* Sr3Mg4La in P4/mmm, on the lattice of Ba3Mg4La: rMS-RPBEl mean density of states in a window of roughly ±0.2 eV centred on E_F 1.091 states/eV per atom
* ScIrCoSi in F-43m: r2SCAN C12 147.0 GPa, C44 84.87 GPa, max. atomic spin moment m_s 1.255 μB, Poisson's ratio (Hill) 0.322, isotropic aggregate V_P 5.502 km s⁻¹, polycrystalline shear wave velocity 2.818 km s⁻¹
* Rh7Al in Fm-3m: r2SCAN mean atomic volume 14 Å³/atom
* Ti2Mn2Pd2AlGe in P-4m2: PBEsol ΔH_f -0.5 eV per atom
* Sr2YScCu4Zn4 in C2/m: PET-OMat-S (machine-learned potential) mean atomic volume 21 Å³/atom
* ordered GeSe0.5Te0.5 in P4/mmm: r2SCAN theoretical E_gap 0.0 eV
* NbNiSi in Pnma: SevenNet-0 (machine-learned potential) mean atomic volume 14 Å³/atom
* NaBaP in F-43m: PET-OMAD-S (machine-learned potential) lowest optical phonon frequency at Γ (imaginary shown as negative) 137.1 1/cm
* ordered Sr0.5Ca0.5CuAs in P-3m1: PET-OMAD-S (machine-learned potential) mean atomic volume 20 Å³/atom
* Cd2GeSe4 in C2: r2SCAN unit cell dimension a 8.137 Å, b-axis lattice constant 11.50 Å, lattice parameter c 5.754 Å, mass density 5.350 g/cc, mean nearest-neighbor separation 2.463 Å
* LaB4C4 in P-6m2, +1.2% isotropic strain within the (0001) plane: r2SCAN theoretical E_gap 0.0 eV
* Ir3GaGe2 in P6/mmm: r2SCAN mean density of states in a window of roughly ±0.2 eV centred on E_F 0.438 states/eV per atom
* Mo3PtNi2 in Cmmm, using the Fe3PtNi2 cell parameters: PBEsol mean nearest-neighbor separation 2.502 Å, average of the 12 shortest interatomic distances from the Mo site 2.548 Å
* Mg3HfTi2Ag6 in Cmmm, -2% uniaxial strain along [100]: PBEsol magnetic moment per atom 0.1 μB/atom
* InFeI3 in C2/m: r2SCAN+rVV10 mean atomic volume 38 Å³/atom
* BiTeSe3 in P21/m, at 1 GPa: r2SCAN unit cell dimension a 6.873 Å, b-axis lattice constant 4.340 Å, lattice parameter c 10.52 Å, mass density 6.149 g/cc, mean nearest-neighbor separation 2.726 Å, distance from selenium to the closest atom in its first coordination shell 2.469 Å
* Zr3TaSe8 in P2/m: GFN1-xTB (tight binding) (remark: doubtful: it relaxed to a cell whose proportions differ from the given one's by over 8%) mean density of states in a window of roughly ±0.4 eV centred on E_F 0.705 states/eV per atom, energy relative to the ordered R-3m structure 22.80 meV/atom
* TaMo3 in Fm-3m: LDA (VWN)+SOC mean density of states in a window of roughly ±0.2 eV centred on E_F 0.495 states/eV per atom, mean Fermi speed 6.764 10⁵ m/s
* BaPtSi3 in I4mm, -4.5% biaxial strain in the (001) plane: r2SCAN mean atomic volume 19 Å³/atom
* AuNi3Sn3 in Cm: v2-sregTM mean density of states in a window of roughly ±0.2 eV centred on E_F 0.461 states/eV per atom
* LaSc3As4Se4 in Pm, +0.75% isotropic strain within the (010) plane: PBEsol E_strained − E_unstrained 1.009 meV/atom, average in-plane stress (tensile positive) 1.089 GPa
* Ti4C5 in I4/m, using the Ti4N5 cell parameters: optB88-vdW theoretical E_gap 0.0 eV
* Mg2Pb2Zn3S7 in Cm: MS1 theoretical E_gap 1.5 eV
* ordered GaSe0.5S0.5 in P-6m2: r2SCAN+D3(BJ) mass density 4.526 g/cc, mean nearest-neighbor separation 2.391 Å, unit cell dimension a 3.666 Å, lattice parameter c 15.79 Å, average of the 4 shortest interatomic distances from the Ga site 2.402 Å
* cubic quadruple perovskite SrMn7O12, -2% isotropic strain within the (001) plane: r2SCAN mean atomic volume 10 Å³/atom
* Ba3Sc2Cr2As2O5 in I4/mmm, -3% isotropic strain within the (100) plane: PBEsol mean atomic volume 17 Å³/atom
* FePt6Ni in P4/mmm, (001) in-plane biaxial strain of +2%, no out-of-plane cell relaxation: PBEsol mean density of states in a window of roughly ±0.2 eV centred on E_F 1.193 states/eV per atom, max. atomic spin moment m_s 3.197 μB, E_strained − E_unstrained 19.02 meV/atom, average in-plane stress (tensile positive) 10.24 GPa
* CsLiO2 in C2/c: r2SCAN ΔH_f -1.3 eV per atom
* 4H-germanium in P63/mmc: SCAN (remark: doubtful: the gap is so narrow that the bands may be crossed or inverted) theoretical smallest valence-to-conduction band gap at the same k-point 0.060 eV
* GaIn3N3As in P3m1: r2SCAN ΔH_f -0.1 eV per atom
* C18H12N2O2 in C2: rev-vdW-DF2 theoretical E_gap 2.8 eV
* Hg2SiTe4 in I-42m: AM05 theoretical E_gap 1.0 eV